DFT results

1. amorphous InGaZnO4 with 6.9 OH per nm², surface O atom (bonded to H and In, and to Zn of the adsorbate; donating an H bond to O; 2.1 Å below the adsorbate-free surface's top heavy atom) beside the adsorbed product of the step O-H* + O-ZnEt* → (O)2Zn* + C2H6 (earlier: ZnEt2 binds at O-H and loses Et as C2H6), coverage 0.86 per nm²: r2SCAN on r2SCAN+rVV10 geometries (remark: one small patch, and a learned potential made the glass; the surface is metastable, as it has a lower form; the product may have lower forms) ground-state partial charge on O from Bader analysis -1.32 e, O Bader charge (core-hole state, incl. hole charge) -0.92 e
2. ZrO2 (orthorhombic, Pca21, polar) with 6.25% of the anions replaced by Se, Zr32O60Se4 cell relaxed to zero stress, P reversal in 32 f.u., lowest-energy path obtained with no constraints imposed: r2SCAN+rVV10 transition-state cell volume normalised by the number of cation sites 35.51 Å^3, calculated Eg (at the transition state) 2.5 eV
3. slab model of the antipolar orthorhombic Pbca HfO2 (211) surface (free-standing, 5 cation layers), top and bottom surfaces each with 4 O swapped for as many NH per 89 Å², Miller indices of the 10.0 × 5.2 × 5.0 Å cell: one-shot HSE06 on r2SCAN+rVV10 orbitals and geometries (remark: not checked against measurements; sensitive to the arrangement of H; the k-mesh can miss a band edge) mean ionization potential (IP) of the top and bottom surfaces 6.38 eV, Eea averaged over the two sides 1.31 eV, calculated Eg (counting any surface states) 5.1 eV
4. zircon-type hafnium(IV) silicate, Vac_Si-P_Si complex, charge 0, spin 1/2, about C1 symmetry, nucleus: P with 4 O at 1.54 to 1.55 Å, part of the defect, 4.4 Å from the atom with the most spin: DD-PBE0 on HSE06 geometries (remark: the isotropic part lacks core polarization) isotropic hfcc a(³¹P) -0.26 MHz, b(³¹P) (A∥ = a + 2b) 0.43 MHz
5. perovskite BaTiO3 with 2 Na substituting for Ba and 1 O vacancy per 8 formula units, lowest-energy configuration found, zero stress, space group Pm, pseudocubic axes with a ≤ b ≤ c: DFT (PBEsol) (remark: the same calculation in r2SCAN+rVV10 missed its lab check; the cell is polar, so this may be a frozen ferroelectric's response) frequency of the soft mode polarized along a 57 cm-1, frequency of the soft mode polarized along b 98 cm-1, soft-mode frequency along the c axis 157 cm-1, soft-mode fraction of the ionic dielectric tensor component ε_ion,aa 0.72, relative weight of the soft mode in the phonon part of the permittivity (E ∥ b) 0.11, c-axis soft-mode contribution normalized to the c-axis ionic dielectric constant 0.11
6. amorphous phase of Zr2Al2O7, reaction Zr-O + HBr → Zr-Br + H-O of one molecule with one Zr-O bond, for one 2.17 Å bond chosen as representative, with 8 O around the Zr under attack and 1 Al plus 2 Zr around the leaving O, at 97° and 112° to the bond: PBE0-D3(BJ) on r2SCAN+rVV10 geometries (remark: a learned potential made the glass; the molecule splits at another bond first; the attacked bond doesn't fully break) calculated Γ–Γ gap of the periodic cell in the product configuration 5.94 eV
7. β-Si3N4(0001) with 6.0 Cl and 6.0 NH per nm², etch step (*N)2(*NH)SiCl + HF(g) → (*N)(*NH)SiClF + *NH (HF breaking the Si-N back bond (to *N)), 1.50 nm² cell: rev-vdW-DF2//r2SCAN+rVV10 (remark: not checked against measurements) reactant adsorption energy (negative if bound) -0.16 eV, ΔE_rxn from isolated reactants to product 0.13 eV, ΔE_rxn (separated reactants → product, best site found) 0.03 eV
8. Zr3Al in the amorphous state, melt-quenched, static structure: PBEsol + Kubo-Greenwood (remark: the same calculation in r2SCAN missed its lab check on glasses; a learned potential made the glass) residual resistivity ρ0 146 uOhm cm
9. bare RuAl(110) surface, F atom (bonded to Ta; F-Ta 1.88 Å) of intact adsorbed TaF5, coverage = 1.00/nm2: RPBE ΔSCF on r2SCAN+rVV10 geometries (remark: not checked against measurements; a charge-transfer final state, so the main line may lie higher) ΔEB(F 1s) + Φ(adsorbate-free surface), relative to the average over 5 F bonded to Ta in gaseous TaF5 -4.26 eV
10. rutile tin(IV) oxide in P4_2/mnm, Hg_Sn center, M_tot = 1 μ_B at q = -1, M_tot = 0 μ_B at q = -2: HISS (remark: such values missed their lab check) E_rel (q = -1, from the q = -2 geometry) 0.87 eV, dimensionless Huang–Rhys coupling constant S for the defect relaxing in charge state -1 from its charge -2 geometry 17, effective phonon energy ħΩ in charge state -1, along the -1/-2 configuration coordinate 43 meV, E_rel (q = -2, from the q = -1 geometry) 1.00 eV, dimensionless Huang–Rhys coupling constant S for the defect relaxing in charge state -2 from its charge -1 geometry 20, effective phonon energy ħΩ in charge state -2, along the -1/-2 configuration coordinate 43 meV
11. post-reaction complex of the gas-phase protolysis IrF6 + CH3SH → Ir(CH3S)F5 + HF, quartet spin state: ωB97X-D3(BJ) Ir–F separation for the bond that undergoes scission in the reaction 3.49 angstrom, Mayer bond order (MBO) of the Ir–F bond cleaved during the reaction 0.04, H–S separation for the bond that undergoes scission in the reaction 2.87 angstrom, Mayer bond order (MBO) of the H–S bond cleaved during the reaction 0.00, Ir–S separation for the bond created by the reaction 2.32 angstrom, Mayer bond order for the iridium–sulfur bond established in the course of the reaction 0.84
12. amorphous In-Zn oxide (In:Zn = 1:3), Zn atom (neighbours O at 1.88, 1.89 and 1.90 Å; nearest metal Zn at 2.74 Å; 2.22 Å from the defect) at an O vacancy (charge +2; the missing O was bonded to 1 In and 3 Zn; nearest metals Zn at 2.2 Å, Zn at 2.2 Å, In at 2.6 Å, Zn at 2.6 Å and Zn at 3.5 Å): HSE06 ΔSCF on r2SCAN geometries (remark: not checked against measurements; a learned potential made the glass; without the cell's charged background, about 0.2 eV higher per unit of positive charge) Zn 2p BE shift vs. mean Zn BE of the defect-free film 0.87 eV
13. α-quartz silicon(IV) oxide in P3_221, Ag_Si center, net spin moment: 1 μB for charge -2, 0 μB for charge -3, metastable defect configuration for charge -2: DD-r2SCAN (remark: an unsure charge correction; one vibration describes it poorly; such values missed their lab check) dimensionless Huang–Rhys coupling constant S for the defect relaxing in charge state -2 from its charge -3 geometry 100, effective phonon energy ħΩ in charge state -2, along the -2/-3 configuration coordinate 16 meV, dimensionless Huang–Rhys coupling constant S for the defect relaxing in charge state -3 from its charge -2 geometry 47, effective phonon energy ħΩ in charge state -3, along the -2/-3 configuration coordinate 26 meV, luminescence band width at 0 K for capture of an electron by the defect with charge -2 0.49 eV, PL band width W(0 K) for hole capture by the -3 state 0.51 eV
14. Cu(100) (clean surface), ordered monolayer of the thiol C7H8S (R-SH → RS* + ½ H2, R = benzyl): r2SCAN+rVV10 on rev-vdW-DF2 geometries (remark: this kind of calculation missed its lab check; without the metal adatoms that real thiolates bind) coverage Γ of lowest E per molecule (tested at 3.94, 4.51 and 5.26) 3.94 molecules/nm²
15. adsorbate-free Al (111) facet, C atom (in C6H7; bonded to H and 2 C, and to Al of the surface; one of 4 alike) of reacted Pt(MeCp)Me3 (split into C3H9Pt (on Al) and C6H7 (on Al)), coverage = 0.91/nm2: RPBE ΔSCF on r2SCAN+rVV10 geometries (remark: not checked against measurements; other products may be lower) core-level C 1s binding-energy shift (relative to C bonded to H, 2 C and Pt in gaseous Pt(MeCp)Me3, a mean over 4 such atoms, after adding the adsorbate-free surface's work function) -1.22 eV
16. 5-coordinate surface site on α-AlF3(01-12), ligand transfer F* + SiBr4 → Br* + SiFBr3, which hands Br to a top Al atom (originally bonded to 5 F), lateral cell area of 1.92 nm²: transition-state theory on RPBE//r2SCAN+rVV10 (remark: r2SCAN+rVV10 missed its lab check on barriers) log10 of the rate per vacant site in s⁻¹ for barrier crossing from the gas phase, 1 Torr and 150 °C -15.9, log10 of the rate per vacant site in s⁻¹ for barrier crossing from the gas phase, 1 Torr and 250 °C -12.9, log10 of the rate per vacant site in s⁻¹ for barrier crossing from the gas phase, 1 Torr and 350 °C -10.8